Computed values

Within DFT-PBEsol, Ga₂AgZr (space group P4/mmm) is found to have a ΔH_f of -0.45 eV atom⁻¹.

LiFeBa₂ (space group R3m) was studied in PET-OMat-S (machine-learned potential) (remark: not the ground state), where its ΔH_f equals 0.41 eV atom⁻¹.

Within DFT-HSE06, Cu₂ThSr₂S₅ (space group C2/m) is found to have a ΔH_f of -1.72 eV atom⁻¹.

Within DFT-HSE06, NbNiAl (space group F-43m) (remark: doubtful: it includes the strain energy of another functional's geometry) is found to have a ΔH_f of -0.39 eV atom⁻¹.

TiVSiGe₃ (space group C2) was studied in DFT-r2SCAN, where its ΔH_f equals -0.28 eV atom⁻¹.

VCaB₄ (space group P6/mmm) was studied in r2SCAN+rVV10, where its ΔH_f equals -0.54 eV atom⁻¹.

Within AM05, FeMoCr₂ (space group R3̄m) (remark: doubtful: it includes the strain energy of another functional's geometry) is found to have a ΔH_f of 0.15 eV atom⁻¹.

Within DFT-r2SCAN, Cs2CaICl3 (space group Immm) is found to have a ΔH_f of -2.32 eV atom⁻¹.

Within MACE-MPA-0 (machine-learned potential), Cr₃Si (space group Fm3̄m) is found to have a ΔH_f of -0.17 eV atom⁻¹. Experiment gives Cr3Si (Pm-3n) a formation enthalpy of -30 kcal/mol (298 K).

Ga₂Sb₂Te₅Se (space group Cm) was studied in r2SCAN+D4+SOC (remark: doubtful: it includes the strain energy of another functional's geometry), where its ΔH_f equals -0.25 eV atom⁻¹.

Within MS-B86bl, Pt₂Hf₃ (space group P3̄m1) is found to have a ΔH_f of -0.76 eV atom⁻¹.

TiZrHfTe₆ (space group P3m1) was studied in r2SCAN+rVV10, where its ΔH_f equals -0.95 eV atom⁻¹.